First-principles data

crystal  symmetry  theory  bulk elastic modulus [GPa]  lab value
zinc metasilicate (ZnSiO$_3$)  P$\bar{1}$  PBEsol  70  ZnSiO3 (high-pressure P21/c clinopyroxene): bulk modulus 68 GPa (high-pressure phase, K0 referred to zero pressure)
ZrAg$_2$Au  I4/mmm  r2SCAN  132  -
K$_3$AlGa$_2$O$_6$  C2/m  r2SCAN  130  -
VNb$_5$N$_6$  R32  PBEsol  337  -
TiNb$_3$CN$_3$  Pm$\bar{3}$m  SevenNet-l3i5 (machine-learned potential)  299  -
Y$_2$PtAu  Fm$\bar{3}$m  r2SCAN  108  -
B$_3$As$_2$N  Cmc2$_1$  PBEsol  187  -
LaCoAs  I4$_1$md  PBEsol  113  -
HfZrTi$_2$Ni$_4$Ge$_4$  Pm  PET-OMat-S (machine-learned potential)  137  -
Sr$_2$Ag$_6$AlGa$_3$  P$\bar{6}$m2  PBEsol  73  -
L12 Cu3Al  Pm-3m  PET-OMAD-S (machine-learned potential)  137  -
zinc indium selenide (ZnIn$_2$Se$_4$)  R3m  SevenNet-l3i5+D3(BJ) (machine-learned potential)  41  -
ZrCuIn  P6$_3$/mmc  PBEsol  120  -
ZrTiTe$_4$Br$_4$  C2  rVV10  23  -
V$_3$W$_5$  Im$\bar{3}$m  PBEsol  279  -
aluminum monoxycarbide (Al$_2$CO)  I$\bar{4}$2d  r2SCAN  168  -
Cu$_4$SnAs$_{10}$  R3m  PET-OMat-S (machine-learned potential)  26  -
Sc$_3$Ru$_2$Al  P4/mmm  PBEsol  120  -
Sr$_2$TiGaN  P4/mmm  PBEsol  57  -
Cd$_3$Sn$_2$Se$_4$Te  R3m  PET-OMAD-S (machine-learned potential)  56  -
V$_4$CrMn  P4/mmm  PET-OMat-S (machine-learned potential)  205  -
Pb2ZnI6  P-31m  rev-vdW-DF2  13  -
In4Bi3Se  I-42m  SevenNet-0 (machine-learned potential)  33  -
SnWMoS$_6$  Cm  rVV10  41  -